At the HSE12 level, C12H10Cl2HgN2O4 (space group P-1) (under 1 GPa) (remark: doubtful) shows a CBM effective mass of 3.33 m_0.